Computed values

[r2SCAN] orthorhombic NBT (NaBiTi2O6) (space group Pmm2): ΔH_f = -2.66 eV/atom
[rSCAN] MoAlB4 (space group P6/mmm): ΔH_f = -0.20 eV/atom
[r2SCAN] tetragonal PbCdAs2 (space group I-42d): ΔH_f = -0.07 eV/atom
[AM05] Sc2ZrTiAg8 (space group I4/mmm) (remark: doubtful: it includes the strain energy of another functional's geometry): ΔH_f = -0.18 eV/atom
[LDA] cubic Ba4C3F (space group Pm-3m): ΔH_f = 0.23 eV/atom
[PBEsol] tetragonal Sc2YMgO (space group P4/mmm): ΔH_f = -1.27 eV/atom
[r2SCAN] orthorhombic AlTa3C (space group Cmcm): ΔH_f = -0.54 eV/atom
[HSE06] TiCoNiAl (space group Pmmm) (remark: doubtful: it includes the strain energy of another functional's geometry): ΔH_f = -0.40 eV/atom
[PBEsol] tetragonal Al4Nb2La (space group I4/mmm): ΔH_f = -0.36 eV/atom
[r2SCAN] monoclinic Al4NP2As (space group Cm): ΔH_f = -0.74 eV/atom
[rMS-RPBEl] orthorhombic VHf2CN2 (space group Imm2) (remark: not the ground state; doubtful: it includes the strain energy of another functional's geometry): ΔH_f = -1.17 eV/atom
[MACE-MPA-0 (machine-learned potential)] cubic Cu4ScIn (space group F-43m): ΔH_f = -0.26 eV/atom
[LDA] tetragonal In2CdSrGe (space group I4mm): ΔH_f = -0.33 eV/atom
[optPBE-vdW] ScPdCu (space group I4mm): ΔH_f = -0.60 eV/atom
[LAK] tetragonal Ni5SiAs (space group P4/mmm): ΔH_f = -0.26 eV/atom
[PBEsol+D3(BJ)] rhombohedral Ga7P2Sb5 (space group R3m) (remark: doubtful: it includes the strain energy of another functional's geometry): ΔH_f = -0.08 eV/atom
[PET-MAD-S 1.6 (machine-learned potential)] rhombohedral AlGaB3N5 (space group R3m): ΔH_f = -0.91 eV/atom
[PET-OMat-S (machine-learned potential)] hexagonal SnW (space group P6/mmm): ΔH_f = 0.41 eV/atom
[r2SCAN] tetragonal indium monobismuthide (InBi) (space group P4/nmm): ΔH_f = -0.03 eV/atom
[r2SCAN+SOC] rhombohedral ordered PbGe0.5Si3.5 (space group R3m) (remark: doubtful: it includes the strain energy of another functional's geometry): ΔH_f = 0.26 eV/atom
[SevenNet-0 (machine-learned potential)] tetragonal Al2Co3Hf (space group P4/mmm): ΔH_f = -0.52 eV/atom
[HSE06] tetragonal Lu8Si5C (space group I-4): ΔH_f = -0.65 eV/atom
[SevenNet-l3i5 (machine-learned potential)] rhombohedral Ga4InAs3Sb2 (space group R3m): ΔH_f = -0.22 eV/atom
[LDA] monoclinic ZnCdMg2O4 (space group Cm): ΔH_f = -2.21 eV/atom
[PBEsol] orthorhombic B2Se2ClF (space group Amm2) (remark: doubtful: it includes the strain energy of another functional's geometry): ΔH_f = -0.82 eV/atom
[AM05] hexagonal GaSc4C2Sb (space group P-6m2) (remark: doubtful: it includes the strain energy of another functional's geometry): ΔH_f = -0.65 eV/atom
[PET-OMat-S (machine-learned potential)] rhombohedral PdCu2Ir2 (space group R-3m): ΔH_f = 0.00 eV/atom
[r2SCAN] tetragonal PdFeZr4 (space group P4/mmm): ΔH_f = -0.24 eV/atom
[PBEsol] trigonal GaB3As3Sb (space group P3m1): ΔH_f = 0.16 eV/atom
[PET-OMat-S (machine-learned potential)] orthorhombic MnVTa (space group Imma): ΔH_f = -0.27 eV/atom
[MACE-MPA-0 (machine-learned potential)] monoclinic Zn3HgS2Se2 (space group Pm): ΔH_f = -0.60 eV/atom
[r2SCAN+SOC] SrCaLa2Pt8 (space group C2/m): ΔH_f = -0.95 eV/atom